First-principles data

With r²SCAN+SOC, we obtain for RhAsO4 [I4_1md, No. 109] (remark: The undoped crystal's own electrons and holes change the coefficient by 10 μV/K or more up to 10¹⁹ per cm³ at 300 K, up to 10²⁰ at 600 K and up to 10²¹ at 900 K, and the second set's often at heavier doping and lower temperature too. Those values, of which some even have their sign reversed, hang on the gap, and on giving electrons and holes the same relaxation time. r2SCAN usually makes a gap too narrow. HSE06 gives these bands a gap of 1.50 eV) an intrinsic carrier concentration n_i at room temperature of 4.2e+17 cm⁻³, an intrinsic carrier concentration n_i at T = 600 K of 1.6e+19 cm⁻³ and an intrinsic carrier concentration n_i at T = 900 K of 6.9e+19 cm⁻³.

With r2SCAN, we obtain for In3O2F5 [Pnma, No. 62] (at 300 K) a frequency below which phonons contribute 50% of κ_L in 100 nm grains of 73 cm⁻¹ and a frequency below which phonons contribute 90% of κ_L in 100 nm grains of 202 cm⁻¹.

Calculations on p-type transport in SrSiN2 [P2_1/c, No. 14] with HSE06+SOC yield a Seebeck coefficient S at room temperature and doping concentration 1e+18 cm⁻³ of 558 uV/K, a Seebeck coefficient S at room temperature and doping concentration 1e+19 cm⁻³ of 361 uV/K, a Seebeck coefficient S at room temperature and doping concentration 1e+20 cm⁻³ of 182 uV/K and a Seebeck coefficient S at room temperature and doping concentration 1e+21 cm⁻³ of 78 uV/K.

Calculations on AlSiSe3 [P-31m, No. 162] with r²SCAN+rVV10 and r²SCAN yield a wavenumber of the most intense infrared band of 233 cm⁻¹, an intensity of the strongest infrared line of 1170 km/mol, an IR intensity summed over all modes of 1819 km/mol and a highest polar longitudinal optical phonon frequency of 448 cm⁻¹.